Computed values

## gas-phase reaction Ti(NHMe)4 → Ti(NHMe)3 + NHMe
PBE0-D3(BJ) results
Ti-L bond length in the reactant (L = leaving ligand, bound through N): 1.902 Å
sum of Wiberg-Mayer bond orders to the leaving ligand: 0.97
relaxed force constant of the bond that breaks: 302 N/m
sum of Bader atomic charges over the leaving ligand in the reactant: -0.54 e
non-ZPE-corrected dissociation energy to fragments in their unrelaxed geometries: 384 kJ mol⁻¹

## gas-phase reaction TiF4(NH2Me) → TiF4 + MeNH2
PBE0-D3(BJ) results
Ti-L bond length in the reactant (L = leaving ligand, bound through N): 2.284 Å
sum of Wiberg-Mayer bond orders to the leaving ligand: 0.30
relaxed force constant of the bond that breaks: 83 N/m
sum of Bader atomic charges over the leaving ligand in the reactant: 0.12 e
non-ZPE-corrected dissociation energy to fragments in their unrelaxed geometries: 127 kJ mol⁻¹

## gas-phase reaction TiCl3(NHtBu) → TiCl3 + NHtBu
PBE0-D3(BJ) results
Ti-L bond length in the reactant (L = leaving ligand, bound through N): 1.828 Å
sum of Wiberg-Mayer bond orders to the leaving ligand: 1.23
relaxed force constant of the bond that breaks: 382 N/m
sum of Bader atomic charges over the leaving ligand in the reactant: -0.34 e
non-ZPE-corrected dissociation energy to fragments in their unrelaxed geometries: 351 kJ mol⁻¹

## gas-phase reaction Ti(NMe2)(OH)3 → Ti(OH)3 + NMe2
PBE0-D3(BJ) results
Ti-L bond length in the reactant (L = leaving ligand, bound through N): 1.874 Å
sum of Wiberg-Mayer bond orders to the leaving ligand: 1.04
relaxed force constant of the bond that breaks: 344 N/m
sum of Bader atomic charges over the leaving ligand in the reactant: -0.46 e
non-ZPE-corrected dissociation energy to fragments in their unrelaxed geometries: 338 kJ mol⁻¹